Simulation summary

Calculations on La1 Mn7 O12 in Im-3 (4 GPa) with PBEsol+DMFT yield a calculated Eg of 0.00 eV. Calculations on Se1 Si1 Ti1 in P4/nmm with DFT (PBEsol) yield a single-crystal elastic constant C44 of 95.44 GPa, a ν_VRH of 0.209, a longitudinal sound velocity vl (polycrystalline) of 6.632 km s⁻¹, a S-wave velocity of the polycrystalline material of 4.021 km s⁻¹ and an elastic-constant Debye temperature TD of 527.7 K. With HISS, we obtain for a 2D sheet of Mo2 S6 W1 (biaxial in-plane strain ε = +4.5%) a calculated Eg of 1.15 eV. Calculations on Pb2Sn2MgCdSe6 in C2 with PET-OMAD-S (machine-learned potential) yield an enthalpy of formation of -0.59 eV per atom.